Calculations on C$_2$H$_4$ on clean Co(0001) (not dissociated, surface concentration 1.19E14 cm-2) with vdW-DF2 (remark: the same calculation in r2SCAN+rVV10 missed its lab check) yield an adsorption energy (negative if bound) of -0.32 eV. Calculations on N2H4 adsorbed on bare TiN(100) (coverage 0.86 per nm², intact) with RPBE (remark: the same calculation in r2SCAN+rVV10 missed its lab check; the program warned about an electronic state) yield an adsorption energy (negative if bound) of -0.44 eV. With r2SCAN+rVV10, we obtain for Hf(MeCp)2Me(OMe) adsorbed on dried amorphous SiO2, with strained, exposed Si and 1.4 free OH per nm² (not dissociated, surface concentration 0.69E14 cm-2) (remark: this method missed its lab check; one small patch, and a learned potential made the glass; the surface is metastable, as it has a lower form) an adsorption energy (negative if bound) of -2.16 eV. Calculations on hexafluoroacetylacetone (enol) adsorbed on bare Mo(110) (coverage 0.89 per nm², intact) with rev-vdW-DF2 (remark: the same calculation in r2SCAN+rVV10 missed its lab check) yield an adsorption energy (negative if bound) of -3.16 eV. With ωB97M-V//r2SCAN+rVV10, we obtain for TaF$_5$ on an a-Al$_2$O$_3$ surface with an OH density of 7.2 nm⁻² (not dissociated, surface concentration 0.90E14 cm-2) (remark: not checked against measurements; one small patch, and a learned potential made the glass; counts from the monomer, though the vapour can be largely dimers; the surface is metastable, as it has a lower form; a bond of the surface opens) an adsorption energy (negative if bound) of -2.53 eV. Calculations on adsorbed F atom on Zn-precovered Ru(0001), Zn precoverage 13.8 × 10¹⁴ cm⁻² (lateral cell area: 1.02 nm²) with r2SCAN+rVV10//rev-vdW-DF2 (remark: the same calculation in rev-vdW-DF2 missed its lab check on clean surfaces; the surface itself rearranges) yield an adsorption energy (negative if bound) of -4.61 eV and a change in adsorption energy from the clean surface (positive if weaker) of -0.39 eV. Calculations on SiH(NMe2)3 adsorbed on Si(111), with one CH3 on each top Si atom (not dissociated, surface concentration 0.87E14 cm-2) with rev-vdW-DF2//r2SCAN+rVV10 (remark: not checked against measurements) yield an adsorption energy (negative if bound) of -0.44 eV. With ωB97M-V//r2SCAN+rVV10, we obtain for SiMe3(NHSiMe3) adsorbed on bare anatase TiO2(101) (not dissociated, surface concentration 0.52E14 cm-2) (remark: not checked against measurements) an adsorption energy (negative if bound) of -1.19 eV. Calculations on adsorption system of WF$_6$ on hydroxylated HfO$_2$($\bar{1}$11) (monoclinic phase), 2.3 terminal and 2.3 bridging OH nm^-2 (not dissociated, surface concentration 0.76E14 cm-2) with HSE06-D3//r2SCAN+rVV10 (remark: not checked against measurements) yield an adsorption energy (negative if bound) of -2.52 eV. Calculations on the SF$_6$/β-Si$_3$N$_4$(0001) adsorption system with site densities of 6.0 per nm² for OH and 6.0 per nm² for NH (not dissociated, surface concentration 0.67E14 cm-2) with HSE06-D3//r2SCAN+rVV10 (remark: not checked against measurements; the surface is metastable, as it has a lower form) yield an adsorption energy (negative if bound) of -0.24 eV. With rev-vdW-DF2//r2SCAN+rVV10, we obtain for BuPO3H2 adsorbed on bare α-MoO3(010) (not dissociated, surface concentration 0.77E14 cm-2) (remark: not checked against measurements) an adsorption energy (negative if bound) of -0.78 eV. Calculations on CH3 adsorbed on Al-terminated RuAl(100) precovered with 7.4 CH3 per nm² (lateral cell area: 1.07 nm²) with r2SCAN+rVV10//rev-vdW-DF2 (remark: the same calculation in rev-vdW-DF2 missed its lab check on clean surfaces; the layer rearranges into a higher form than its reference, and a lower one may exist) yield an adsorption energy (negative if bound) of -1.33 eV and a change in adsorption energy from the clean surface (positive if weaker) of 0.79 eV.